crystal; system; method; remark; mean static dielectric constant at fixed strain; static dielectric constant perpendicular to the film plane at constant strain; tr(ε_∞)/3; clamped static relative permittivity along a (long axis); clamped static relative permittivity along b; static dielectric constant along the polar c axis at fixed strain
strontium-doped HfO2 in the polar Pca2_1 phase, Sr on 3.12% of cation sites with compensating V_O on 1.56% of O sites; (001) film, 0% epitaxial strain, one Hf31SrO63 SQS supercell; r²SCAN+rVV10; not checked against measurements; 21.0; 22.0; 4.68; 18.9; 22.2; 22.0